First-principles data

compound  case  functional  remark  length of the new Br-Al bond in the product [Å]
amorphous AlOF (a-AlOF)  ligand transfer F* + BBr3 → Br* + BFBr2, which hands Br to a top Al atom (originally bonded to 4 F and 2 O), 1.39 nm² cell  r²SCAN+rVV10  one site of one small amorphous model; the starting site has a lower form  2.75